Simulation summary

Task: estimate the DFT-PBEsol result for Pb2TiNbO6 (space group P4/mmm) (+4.5% shear strain between [100] and [001]) (remark: doubtful: the k-mesh, or the interpolation on it, may be too coarse).
Answer: energy relative to the unstrained structure 4.396 meV/atom and σ_shear 2.740 GPa

Task: estimate the DFT (LDA) result for Ag₂AuCu₃Sn₂ (space group Pm).
Answer: atomic volume 15.6 A^3/atom